Calculations on an N atom (in C12H31MoN4; bonded to 2 C and Mo; accepting an H bond from O) of reacted Mo(NtBu)2(NMe2)2 (turned into C12H31MoN4 (with H from the slab, on O)) on amorphous Al₂O₃ surface with OH at an areal density of 7.2 nm⁻² (adsorption density 0.45 nm⁻²) with HSE06 ΔSCF on r2SCAN+rVV10 geometries (remark: not checked against measurements; one small patch, and a learned potential made the glass; the surface is metastable, as it has a lower form; other products may be lower) yield a ΔBE(N 1s) relative to N bonded to 2 C and Mo in vapor-phase Mo(NtBu)2(NMe2)2 of 0.30 eV.
With r2SCAN ΔSCF on HSE06 geometries, we obtain for an N atom (bonded to 1 N at 1.65 Å, 2 Si at 1.75 to 1.86 Å and 1 Ga at 2.10 Å; 3.4 Å from the defect's centre; 1.3 Å into the amorphous Si3N4 from the interface at the metal face (0001) of Al0.25Ga0.75N) at an N dangling bond (backed by two Si and one Al) with Se in place of the N (charge +2; 1.4 Å into the amorphous Si3N4 from the interface at the metal face (0001) of Al0.25Ga0.75N) in a stack of Al₀.₂₅Ga₀.₇₅N capped with Si₃N₄ on its polar surfaces (remark: atoms' shifts narrowly missed their lab check; one small model of the interface; includes a wider rearrangement of the stack; its carriers may lie in a trap of the stack's own; a bond of the stack has broken; a final state kept from drawing electrons into an empty level; includes this model's interface dipole) an EB(N 1s) − ⟨EB⟩(N 1s inside defect-free Al₀.₂₅Ga₀.₇₅N) of 2.59 eV.
With PBEsol ΔSCF on r2SCAN+rVV10 geometries, we obtain for an N atom (in C8H25N4Ti; bonded to 2 C and Ti; accepting an H bond from O; one of 3 alike) of reacted Ti(NMe2)4 (turned into C8H25N4Ti (with H from the slab, on O)) on hydroxylated (001) surface of anatase TiO₂ with 4.7 terminal OH groups per nm² (adsorption density 0.78 nm⁻²) (remark: not checked against measurements; the real surface's full reconstruction is left out; other products may be lower) a N 1s binding energy shift relative to N bonded to 2 C and Ti in gas-phase TDMAT of 0.64 eV.
Calculations on an N atom (bonded to 2 C and Si) of intact adsorbed SiH(NMe2)3 on bare β-Si3N4(0001) (coverage 0.67 per nm²) with HSE06 ΔSCF on r2SCAN+rVV10 geometries (remark: not checked against measurements; the surface is metastable, as it has a lower form; at best metastable, as a reacted form is lower) yield a shift in nitrogen 1s binding energy from that of nitrogen bonded to 2 C and Si in tris(dimethylamino)silane vapour of 1.05 eV.
With r2SCAN ΔSCF on HSE06 geometries, we obtain for an N atom (bonded to 1 H at 1.01 Å and 2 Si at 1.68 to 1.72 Å; 1.5 Å from the defect's centre; 4.8 Å into the amorphous Si3N4 from the interface at the Ga face (0001) of GaN) at an N vacancy (charge +3; 3.7 Å into the amorphous Si3N4 from the interface at the Ga face (0001) of GaN) in a stack of GaN capped with Si₃N₄ on its polar surfaces (remark: atoms' shifts narrowly missed their lab check; one small model of the interface; includes a wider rearrangement of the stack; a bond of the stack has broken; a lower structure may be missing) a ΔEB(N 1s) relative to the same atom in the defect-free system of 1.70 eV.
With PBEsol ΔSCF on HSE06 geometries, we obtain for an N atom (bonded to 1 Si at 1.83 Å and 3 Ga at 1.93 to 1.96 Å; 3.1 Å from the defect's centre; 0.7 Å into the GaN from the interface at the N face (000-1) of GaN) at an N dangling bond (backed by three Ga) with O in place of the N (charge 0; 1.1 Å into the GaN from the interface at the N face (000-1) of GaN) in a stack of GaN capped with SiO₂ on its polar surfaces (remark: atoms' shifts narrowly missed their lab check; one small model of the interface) an EB(N 1s) − ⟨EB⟩(N 1s inside defect-free GaN) of 0.24 eV, a N 1s core-level shift in the initial-state approximation, relative to the average for atoms inside the GaN in the absence of the defect of -0.11 eV and a core-hole relaxation part of the N 1s chemical shift with respect to the mean line inside the defect-free GaN of 0.35 eV.
With RPBE ΔSCF on r2SCAN+rVV10 geometries, we obtain for an N atom (in C4H10N; bonded to H and C, and to Ti of the surface) of the adsorbed product of the step SiH2(NHtBu)2 → SiH2(NHtBu)* + NHtBu* on pristine TiN(100) (adsorption density 0.86 nm⁻²) (remark: not checked against measurements; the program warned about the relaxation's electronic state; the product may have lower forms; the hole is probably overscreened in this small cell) a core-level N 1s binding-energy shift (relative to N bonded to H, C and Si in gaseous SiH2(NHtBu)2, after adding the adsorbate-free surface's work function) of -3.22 eV.
Calculations on an N atom (bonded to 2 C and Ta; one of 5 alike) of intact adsorbed Ta(NMe2)5 on (2×2)-O/Ru(0001) (0.25 ML, hcp hollow) (adsorption density 0.99 nm⁻²) with RPBE ΔSCF on r2SCAN+rVV10 geometries (remark: not checked against measurements; the hole is probably overscreened in this small cell) yield a core-level N 1s binding-energy shift (relative to N bonded to 2 C and Ta in gaseous Ta(NMe2)5, a mean over 5 such atoms, after adding the adsorbate-free surface's work function) of 0.07 eV.
With PBEsol ΔSCF on r2SCAN+rVV10 geometries, we obtain for an N atom (in C6H18N3Sn; bonded to 2 C and Sn; one of 2 alike) of the adsorbed product of the step O-H* + Sn(NMe2)4 → O-Sn(NMe2)3* + HNMe2 on hydroxylated hexagonal (wurtzite) ZnO(101̄0) with terminal OH at 3.0, bridging OH at 3.0 and H₂O at 3.0 per nm² (adsorption density 0.75 nm⁻²) (remark: not checked against measurements; the product may have lower forms) a shift in N 1s binding energy from that of N bonded to 2 C and Sn in tetrakis(dimethylamido)tin(IV) vapour of -1.17 eV.
With HSE06 ΔSCF, we obtain for an N atom (bonded to 2 Si at 1.62 to 1.65 Å with an angle of 132°; 3.8 Å from the defect's centre; 2.6 Å into the amorphous Si3N4 from the interface) at a Si dangling bond (backed by two N and one O) with As in place of the Si (charge -2; at the interface) in a stack of Si₃N₄ with an overlayer of SiO₂ (remark: atoms' shifts narrowly missed their lab check; one small model of the interface) a ΔEB(N 1s) relative to the same atom in the defect-free system of -3.05 eV.
With HSE06 ΔSCF on r2SCAN geometries, we obtain for a defect pair of a substitutional gallium impurity at the aluminum site and a substitutional titanium impurity at the aluminum site in wurtzite aluminum nitride (charge +1, atom: N with 2 Al at 1.91 Å, 1 Ti at 1.92 Å and 1 Ga at 1.99 Å, 1.9 Å from the defect) (remark: such values missed their lab check) a N 1s core-electron binding energy shift (ΔCEBE) relative to the pristine lattice of 0.88 eV.
With HSE06 ΔSCF on r2SCAN+rVV10 geometries, we obtain for an N atom (in C6H19AlN3; bonded to 2 C and Al, and to Hf of the surface) of reacted Al(NMe2)3 (turned into C6H19AlN3 (with H from the slab, on Hf and O)) on amorphous HfO₂ surface with OH at an areal density of 6.7 nm⁻² (adsorption density 0.84 nm⁻²) (remark: not checked against measurements; one small patch, and a learned potential made the glass; other products may be lower) a N 1s core-level shift vs. N bonded to 2 C and Al in gaseous tris(dimethylamido)aluminum of 0.25 eV.
With PBEsol ΔSCF on HSE06 geometries, we obtain for an N atom (bonded to 1 C at 1.55 Å and 2 Si at 1.78 to 1.80 Å; bonded to the added C; 0.9 Å into the 4H-SiC from the interface) at C on Si's site (charge 0; 0.9 Å into the 4H-SiC from the interface) in a stack of nitrided SiO₂ on the (112̄0) face of 4H-SiC (remark: atoms' shifts narrowly missed their lab check; one small model of the interface) a ΔEB(N 1s) relative to the same atom in the defect-free system of 0.34 eV, an initial-state term of ΔEB(N 1s) relative to the same atom in the defect-free model of 0.43 eV and a core-hole screening contribution to the N 1s shift with respect to the same atom in the absence of the defect of -0.09 eV.
With r2SCAN ΔSCF, we obtain for Mg on C's site next to N on C's site in C (Fd-3m) (charge -1, atom: N with 3 C at 1.48 Å and 1 Mg at 1.81 Å, part of the defect) (remark: such values missed their lab check; one k-point can split like atoms by about 0.3 eV) a N 1s binding energy minus that of nitrogen substituting for carbon in charge state +1 of -3.75 eV, a N 1s initial-state CLS vs. N_C (q = +1) of -4.42 eV and a N 1s XPS shift due to final-state effects (referenced to nitrogen substituting for carbon in the +1 charge state) of 0.67 eV.
With r2SCAN ΔSCF on r2SCAN+rVV10 geometries, we obtain for an N atom (in C2H6N; bonded to 2 C, and to Zr of the surface; N-C 1.44 to 1.45 Å, N-surface Zr 2.09 Å) of the adsorbed product of the step Hf(NMe2)3* → Hf(NMe2)2* + NMe2* (earlier: Hf(NMe2)4 dissociates at its bond to NMe2) on bare (1̄11) surface of monoclinic ZrO₂ (adsorption density 0.75 nm⁻²) (remark: not checked against measurements; the product may have lower forms) a N 1s XPS peak shift in binding energy, with N bonded to 2 C and one Hf in vapor-phase Hf(NMe2)4 set to zero of -0.89 eV, a nitrogen 1s chemical shift (initial-state part, relative to nitrogen bonded to 2 C and Hf in TDMAH vapour) of 0.34 eV and a final-state contribution to the N 1s binding energy shift relative to N bonded to 2 C and Hf in gas-phase Hf(NMe2)4 of -1.23 eV.
Calculations on an N atom (in C4H12N2Sb; bonded to 2 C and Sb; one of 2 alike) of the adsorbed product of the step Si-H* + Sb(NMe2)3 → Si-Sb(NMe2)2* + HNMe2 on H/Si(100)-(2×1) (1 ML, one H per dimer atom) (adsorption density 0.85 nm⁻²) with HSE06 ΔSCF on r2SCAN+rVV10 geometries (remark: not checked against measurements; the product may have lower forms; less sure, as electrons probably drifted into a level that the hole pulls down) yield a core-level N 1s binding-energy shift (relative to N bonded to 2 C and Sb in gaseous Sb(NMe2)3) of -0.94 eV.